* NbPtPd$_4$ (Cmmm): r2SCAN V/N 15 Å3/atom
* In$_5$AlAs$_5$Sb (P3m1), neutral vacant arsenic site (Va$_{\mathrm{As}}$) (site 1 of 5), supercell size: 36 atoms: r2SCAN mean radial displacement of the defect's first coordination shell (positive outward) -0.373 angstrom, maximum change in position of a host atom 0.404 angstrom
* SrGa$_6$ (P4/nbm): r2SCAN (remark: doubtful) V/N 21 Å3/atom
* NiBiTe (P3m1), (11-20) surface, 16.0 Å film: SevenNet-l3i5 (machine-learned potential) specific surface energy 0.5 J m-2